Calculated properties

Task: estimate the r2SCAN+rVV10 result for a surface Ti atom (bonded to 5 O, and to N of the adsorbate; 0.8 Å below the adsorbate-free surface's top heavy atom) beside intact adsorbed aniline on bare anatase-phase TiO2 (101) substrate (coverage 0.86 × 10¹⁴ cm⁻²).
Answer: shortest Ti–O bond length 1.84 angstrom, distance from Ti to its farthest bonded O neighbor 2.04 angstrom and bond length between surface Ti and adsorbate N 2.34 angstrom